Compound, Space group, Theory, Remark, ΔE_mix vs. P-43m Ag4SO and P-43m Cu4SO [meV per atom]
Cu2Ag2SO, Cmm2, PBE+U, doubtful: the cell and its end members may not have kept one structure, -11.06
CuAg3SO, "R3m, No. 160", HSE06, doubtful: it includes the strain energy of another functional's geometry, -10.32